First-principles data

formula & symmetry & case & theory & result \\
\hline
Ni3Ag2Cu2 & C2/m & on the lattice of Pd3Ag2Cu2 & HSE & magnetization M 0.43 μB/atom \\
monoclinic ordered Mg$_{0.5}$Zn$_{0.25}$Hg$_{0.25}$S$_{0.25}$Se$_{0.75}$ & Pm, monoclinic & under 1 GPa & r²SCAN & volume 24.8 Å³ per atom \\
tetragonal Ba$_{2}$ZrS$_{2}$Te$_{2}$ & I4/mmm, tetragonal & +3% axial strain in the [001] direction & r²SCAN & strain energy per atom 5.479 meV/atom; σ (uniaxial, tension positive) 1.790 GPa \\
monoclinic CoInNi$_{4}$ & Pm, monoclinic & - & GGA-PBEsol & average distance from the In site to its 12 nearest neighbors 2.616 Å \\